Calculated properties

r²SCAN predicts that IrNi₂Sc (space group P4/mmm) has an abs(C_Q) for Ni of 8.54 MHz and a highest pure quadrupole resonance frequency of nickel of 4.89 MHz. r²SCAN gives Y6In2ON (space group Fm-3m) a CIELAB lightness of 79, a CIE a* of 5, a b* of 1 and a metric chroma C*_ab of 5. r²SCAN gives Co₁₅Ni₂Zr₂ (space group R-3m) a site-resolved magnetic moment (Zr) of -0.45 Bohr magnetons and a site-resolved magnetic moment (Ni) of 0.59 Bohr magnetons. r²SCAN predicts that B₄Ca₂Co₃Rh₂ (space group Fmmm) has a Bader volume averaged over Ca sites of 12.0 Å3, a Bader volume averaged over Co sites of 12.3 Å3, a Bader volume averaged over Rh sites of 16.1 Å3 and a Bader volume averaged over B sites of 9.7 Å3. HSE gives cobaltoblödite (Na₂Co(SO₄)₂·4H₂O) a computed smallest direct band-gap energy E_g,dir of 5.12 eV. HSE predicts that Cl₆CsRhTl (space group P312) has a maximum absolute local magnetic moment on Tl (atomic-sphere integration) of 0.27 Bohr magnetons. r²SCAN predicts that NbV5Ga2 (space group Pbam) has a spontaneous magnetization of 0.058 T and a P(E_F) of 16 %. r²SCAN gives Ga₄MgPd₂Sr (space group R-3m) an ω_p of 4.93 eV, an RMS Fermi velocity of 7.20 ×10⁵ m/s, an electrical resistivity times electron MFP of 16.2 ×10⁻¹⁶ Ω m², a min. plasma freq. of 2.89 eV, a ħω_p (max) of 5.68 eV and a ρλ product along the best axis of 13.0 ×10⁻¹⁶ Ω m². r²SCAN gives Cu₂NiPdSc₄ (space group R-3m) a R(450 nm) of 30 %, a R(550 nm) of 37 %, a R(633 nm) of 44 % and a R(650 nm) of 46 %. r2SCAN+rVV10 gives Cs2Se2O5 (space group Cm) a G of 11.9 GPa, a tensile modulus of 30.7 GPa, a Poisson's coefficient ν of 0.29, a mass density of 4.46 g/cc, a K of 22.8 GPa and an A^U of 0.72. r2SCAN+rVV10 predicts that Rb4PaNp3S8 (space group R-3m) has a computed VBM-to-CBM gap of the insulating spin channel of 3.24 eV. r2SCAN+U+rVV10 shifted to the HSE06 gap gives Cl₈K₆Ni (space group Fm-3m) a photon energy at which the direct absorption coefficient reaches 10 μm⁻¹ of 5.28 eV, an α_dir(589 nm) of 0.00 per μm and an ideal solar cell efficiency for a 0.5 μm thick absorber with direct absorption only of 0.0 %.